Simulation summary

When CsCl-type RhAl(110) with one Cl adatom per surface cell (surface unit cell of area 100 Å²) is calculated with r²SCAN, the mean Al-Cl bond length between added atoms and the substrate is 2.32 Å and the mean Rh-Cl bond length between added atoms and the substrate is 2.62 Å.